PBEsol on HSE06 geometries gives the N_O–N_O complex in hexagonal La2O3 (space group No. 164) (charge -1, spin 1/2, on the O site with 6 La at a mean 2.73 Å and the O site with 4 La at a mean 2.39 Å, about Cs symmetry, nucleus: La with 2 N at 2.34 to 2.78 Å and 5 O at 2.37 to 2.83 Å, 2.78 Å from the atom with the most spin, mean of 2 alike) (remark: this charge is never the stable one; the isotropic part lacks core polarization) an A_iso(¹³⁹La) of -19.6 MHz and a b(¹³⁹La) (A∥ = a_iso + 2b) of 7.23 MHz.